With PBEsol, we obtain for the potassium lanthanum bismuth selenide K2LaBiSe4 in P2/m an average volume per atom of 30.6 Å^3/atom. Calculations on the magnesium vanadium iodide MgVI4 in P2/m with MS1 yield a magnetic moment of 0.50 μ_B/atom.